Calculations on the (0001) Sr2Ni3 surface [R-3m, No. 166] with the study of adsorption in BEEF-vdW (on RPBE's structures) yield a BEEF-vdW ensemble uncertainty in the N adsorption energy of 0.38 eV.
Calculations on the (110) surface of Li2NiGe [F-43m] (slab: large) with the study of adsorption in BEEF-vdW (on RPBE's structures) yield a BEEF-vdW ensemble uncertainty in the N adsorption energy of 0.36 eV.